bare Ru(0001) as against amorphous HfO2 with 6.7 × 10¹⁴ OH/cm², initial uptake of (cyclopentadienyl)tris(dimethylamido)hafnium after the inhibitor C6H6 (100 Pa; a full layer wherever it stays), precursor pressure of 10 Pa by transition-state theory on rev-vdW-DF2//r²SCAN+rVV10 (no better than guessing on published processes) (remark: this method missed its lab check on sticking probabilities; first steps on ideal surfaces, not a film's selectivity; one patch of a glass that a learned potential made; this approach missed its lab check on selectivity; uptake on Ru(0001) is rough) → base-10 logarithm of the uptake rate on Ru(0001) relative to HfO2 at 150 °C -22.1